First-principles data

Task: estimate the r2SCAN meta-GGA result for Al3Ag2La2 (#12).
Answer: average Bader volume per La atom 24.0 Å^3, average Bader volume per Ag atom 26.2 Å^3 and average Bader volume per Al atom 19.4 Å^3

Task: estimate the r2SCAN+rVV10 result for Bi6Sr4Se13 (#11).
Answer: hull distance 0.0 meV/atom, cohesive energy per atom 3.65 eV per atom, crystallographic density D_x 6.55 g cm⁻³ and formation energy E_f calculated with spin–orbit coupling (SOC) -1.054 eV per atom

Task: estimate the r2SCAN meta-GGA result for ScAg3Zn4 (P4/mmm).
Answer: L* 77, a* value 4, CIELAB b* 0.00 and chroma (C*_ab) 4

Task: estimate the r2SCAN+rVV10 result for P15H (#2).
Answer: hull distance 0.0 meV/atom, cohesive energy per atom 3.48 eV per atom and crystallographic density D_x 2.35 g cm⁻³